At the HSE06 level, Y3Sc2AlN6 (space group #123) shows a volume of 12.7 Å³ per atom.
According to PET-MAD-S 1.6 (machine-learned potential), Hf2ZrS6 (space group #8) has a volume of 22.7 Å³ per atom.
At the PET-OMat-S (machine-learned potential) level, In3Al3P5As (space group Cm) shows a volume of 23.9 Å³ per atom.
At the r2SCAN level, SrCa2LaNi (space group #123) (biaxial ε_∥ = -0.75%, (100) plane) shows a volume of 36.1 Å³ per atom.
At the HSE12s+SOC level, MgVPb (space group #129) (at a pressure of 4 GPa) shows a volume of 19.2 Å³ per atom.
According to PBEsol, Ge3S2Se (space group #63) has a volume of 19.9 Å³ per atom.
According to PBEsol, CdInPSe (space group R3m) (-3% uniaxial strain along [0001]) has a volume of 26.3 Å³ per atom.
At the HSE06 level, AlIn2Se2O2 (space group #12) shows a volume of 17.8 Å³ per atom.
According to r2SCAN, Ag3PSe4 (space group #215) has a volume of 25.3 Å³ per atom.
At the PBEsol level, CrAu3 (space group Pm-3m) shows a volume of 16.5 Å³ per atom.
At the HSE06 level, HfNiBi (space group #216) (biaxial ε_∥ = +1.5%, (110) plane) shows a volume of 20.1 Å³ per atom.
At the PBEsol level, kesterite-type Ag2ZnGeSe4 shows a volume of 24.2 Å³ per atom.